First-principles data

When La2PtAs [Cmcm] is calculated with SevenNet-l3i5 (machine-learned potential), the formation energy from the elements is -1.37 eV/atom.